Crystal	Space group	Method	Result
V3IrO9	C2/c	r2SCAN	compression modulus 47 GPa
SnCdTl2S4	I-42m	r2SCAN, of the electrons alone, at long wavelengths	birefringence δ 0.148; refractive index (RI) 2.664
BiPdCs	P2_1/m	r2SCAN+rVV10, with independent particles	imaginary part of the film's refractive index at 193 nm 1.24; film n at 193 nm 1.23
Li2ZrN2	P-3m1	HSE06	theoretical E_g (direct) 3.54 eV